First-principles data

Pb4S2SeTe (No. 119), at a pressure of 1 GPa by LDA => calculated bandgap 0.0 eV